Simulation summary

compound & space group & case & functional & remark & formation energy [eV per atom] & experiment \\
\hline
Al$_{3}$ScO$_{6}$ & R3, No. 146 & - & LDA & doubtful: it includes the strain energy of another functional's geometry & -3.46 & - \\
Ge$_{6}$O & P-31c, No. 163 & - & MACE-MPA-0 (machine-learned potential) & - & 0.11 & - \\
zirconium fluoride (ZrF$_{4}$) & P2/c, No. 13 & - & r2SCAN+D3(BJ) & - & -4.00 & ZrF4 (C2/c): formation enthalpy = -457 kcal/mol \\
Hf$_{2}$LaKO$_{6}$ & Amm2, No. 38 & - & SevenNet-l3i5 (machine-learned potential) & - & -3.30 & - \\
PtSr$_{2}$SeO$_{6}$ & I4/m, No. 87 & - & PBE & - & -1.50 & - \\
TaTiHfN$_{3}$ & P-3m1, No. 164 & - & optB88-vdW & doubtful: it includes the strain energy of another functional's geometry & -1.72 & - \\
Al$_{6}$PAs$_{2}$Sb$_{3}$ & P3m1, No. 156 & - & PBE & doubtful: it includes the strain energy of another functional's geometry & -0.29 & - \\
ordered TiGe$_{0.5}$Si$_{0.5}$ & C222, No. 21 & - & PBEsol & - & -0.35 & - \\
Hf3Ti6Fe4As & P63/mmc & - & PBE & - & -0.30 & - \\
SnK$_{4}$S$_{4}$ & P-43m, No. 215 & - & PBE & - & -1.05 & - \\
AlGa$_{5}$As$_{6}$ & C222, No. 21 & - & PBE & - & -0.37 & - \\
CdSnO2 & P4mm & - & SevenNet-0 (machine-learned potential) & doubtful: it includes the strain energy of another functional's geometry & -1.04 & - \\
rutile HfO2 & P42/mnm & - & optB86b-vdW & doubtful: it includes the strain energy of another functional's geometry & -3.77 & HfO2 (phase not stated): formation enthalpy = -1113 kJ/mol (298 K) \\
Mn$_{2}$CdO$_{5}$ & Cmcm, No. 63 & - & PBE+U & - & -1.60 & - \\
In$_{2}$GaAlP$_{4}$ & Pm & - & PBE & - & -0.36 & - \\
TiPtSi2 & Pmn21 & - & PET-OMAD-S (machine-learned potential) & - & -0.67 & - \\
Sn3MoS8 & P-6m2 & - & r2SCAN+D3(BJ) & - & -0.40 & - \\
NbTa$_{5}$C$_{6}$ & Pmmm, No. 47 & - & r2SCAN+rVV10 & doubtful: it includes the strain energy of another functional's geometry & -0.71 & - \\
GeHfO$_{4}$ & P-6m2, No. 187 & - & PBEsol & - & -2.42 & - \\
SnBiSbTe4 & R3m & - & rev-vdW-DF2 & - & -0.08 & - \\
SnMgO2 & P4mm & - & PBE+D3(BJ) & - & -1.78 & - \\
SnMoTe4 & P3m1 & - & rev-vdW-DF2 & - & 0.01 & - \\
TaTiSiGe & Pmm2, No. 25 & - & PBE & doubtful: it includes the strain energy of another functional's geometry & -0.30 & - \\
Mo$_{3}$SSe$_{2}$Te$_{3}$ & - & two-dimensional (2D) nanosheet & rSCAN & doubtful: it includes the strain energy of another functional's geometry & -0.34 & - \\